Computed values

[r2SCAN] Cr3Pt5 (Cmmm): Cr 3d electron count per atom (filled states) = 4.9, EF-referenced center of mass of the occupied Cr 3d partial DOS = -2.03 eV, Pt 5d electron count per atom (filled states) = 8.9, EF-referenced center of mass of the occupied Pt 5d partial DOS = -3.75 eV
[r2SCAN] Sc5Si3 (P6_3/mcm): ωp = 1.74 eV, vF,rms = 1.93 ×10⁵ m/s, product of electrical resistivity ρ and carrier mean free path λ = 33.6 ×10⁻¹⁶ Ω m², ωp,min = 1.70 eV, max. plasma freq. = 1.76 eV, ρ0λ along the best axis = 31.2 ×10⁻¹⁶ Ω m²
[r2SCAN] YPt2Al3 (C2/m): enthalpy of formation = -1.11 eV atom⁻¹
[r2SCAN] Co3Ga2Ta (P-3m1): ⟨V_Bader⟩(Ta) = 13.1 Å^3, ⟨V_Bader⟩(Co) = 12.6 Å^3, ⟨V_Bader⟩(Ga) = 12.2 Å^3
[r2SCAN] Y5PdGa2 (Pbam): optical dielectric constant (real part, 633 nm) = -5.2, optical dielectric constant (imaginary part, 633 nm) = 17
[r2SCAN+rVV10] AuNb2Se6 (C2/m): ⟨ε2^inter⟩ (800–2500 nm) = 10
[r2SCAN] Al2B28Cd (P1): average Cd Bader charge = 1.07 e, average Al Bader charge = 2.41 e, average B Bader charge = -0.21 e
[r2SCAN] SrCaPd2Ga4 (Amm2): principal component of the electric field gradient at the strontium site = 5.26 ×10²¹ V/m², quadrupole asymmetry parameter for strontium = 0.76, magnitude of the Sr quadrupole coupling constant = 38.8 MHz, highest pure quadrupole resonance frequency of strontium = 6.15 MHz, principal component of the electric field gradient at the calcium site = 2.65 ×10²¹ V/m², quadrupole asymmetry parameter for calcium = 0.95